DFT results

tetragonal ordered Sr0.5Ca0.5RuSi0.25Ge0.75 (#107), +0.8% biaxial strain in the (001) plane; DFT-PBEsol; volume: 21.4 Å³ per atom